Calculated properties

heavily doped InSb (F-43m) with 3.12% substitution of In by Ge ([Ge] = 4.5×10²⁰ cm⁻³), periodic doping, neutral charge state, lattice vectors held at pristine r2SCAN+rVV10 values, SOC off / LAK on r²SCAN geometries (remark: not checked against measurements) / number of delocalised electrons contributed per dopant: 1
indium zinc oxide (amorphous, 1 In per 3 Zn), 9 non-hydroxyl O atoms (those within 4 Å of the defect) at interstitial H (charge +1; as a hydroxyl; nearest metals Zn at 2.3 Å, Zn at 2.5 Å, In at 2.6 Å, In at 2.9 Å and Zn at 2.9 Å) / r²SCAN (remark: not checked against measurements; a learned potential made the glass; includes a lasting rearrangement of the glass; without the cell's charged background, about 0.2 eV higher per unit of positive charge) / average defect-induced change in the initial-state O 1s binding energy of the same atoms: 0.08 eV